Calculations on O on N's site in beta-Si3N4 [P63/m] (on the N site with 3 Si neighbours at a mean 1.73 Å, net spin 1 μB at charge 0 and 0 μB at charge -1) with DFT (r2SCAN) (remark: one charge is never the lowest (negative U)) yield a generalized coordinate change ΔQ, charge states 0/-1 of 1.96 amu^½ Å and a max. atomic displacement, 0/-1 of 0.34 angstrom.

Calculations on the N interstitial (N_i) in monoclinic HfO2 (net spin moment: 0 μB for charge +3, 1 μB for charge +2) with hybrid DFT (HSE06) yield a generalized coordinate change ΔQ, charge states +3/+2 of 2.69 amu^½ Å and a max. atomic displacement, +3/+2 of 0.15 angstrom.

With DD-r2SCAN, we obtain for Li on Ga's site next to a vacancy of N in wurtzite GaN [P63mc] (net spin 1 μB at charge 0 and 0 μB at charge -1, in a metastable form at charge -1) (remark: one charge is never the lowest (negative U)) a generalized coordinate change ΔQ, charge states 0/-1 of 3.74 amu^½ Å and a max. atomic displacement, 0/-1 of 0.27 angstrom.

Calculations on interstitial Sc in diamond cubic Si [Fd-3m] (net spin 0 μB at charge +3 and 1 μB at charge +2) with hybrid DFT (HSE06) yield a generalized coordinate change ΔQ, charge states +3/+2 of 0.75 amu^½ Å and a max. atomic displacement, +3/+2 of 0.04 angstrom.